InGa2AlAs4 [Pm], +0.75% uniaxial strain along [100]
functional: PBE0@PBE
computed Eg^dir: 1.556 eV